formula; symmetry; system; method; atomic volume [Å^3/atom]
tetragonal BeHg3S4; I-42m; +1% (001) biaxial strain; r²SCAN+D3(BJ)-ATM; 22.3
tetragonal Sc2HfCu; P4/mmm; -1% axial strain in the [001] direction; r²SCAN; 20.0
BeCd3Se4; P-43m; -; GGA-PBEsol; 24.8
tetragonal Mg3RhCd2; P4/mmm; -; GGA-PBEsol; 18.2
rhombohedral LuRhF6; R-3; -; HSE; 16.0
tetragonal HfRu2Ti; P4/mmm; -; HSE; 15.6
trigonal In2AlNAs2; P3m1; -; PET-MAD-S 1.6 (machine-learned potential); 21.8
monoclinic Zr2TiSSe5; Cm; -; rVV10; 24.4
cubic B4SbAs3; P-43m; -; r²SCAN; 14.8
tetragonal Hg4SSeTe2; I-42m; -2.4% axial strain in the [110] direction; HSE; 31.2
cubic CaLaAg2; Fm-3m; -; DFT-LDA; 24.2
tetragonal ScCuOS; P4/nmm; at 5 GPa; WC; 12.7
tetragonal CsRbNa2Se2; P4mm; -; PET-OMat-S+D3(BJ) (machine-learned potential); 31.6
tetragonal Ti4RhPd; P4/mmm; -3% (001) biaxial strain; AM05; 15.0
rhombohedral Hf3N2; R3m; -; PET-MAD-S 1.6 (machine-learned potential); 13.8
trigonal Ga3AlP2Sb2; P3m1; +2% axial strain in the [11-20] direction; HSE; 24.9